[PBEsol] SbAl3N2P2 (space group P3m1): average volume per atom = 15.4 Å³ per atom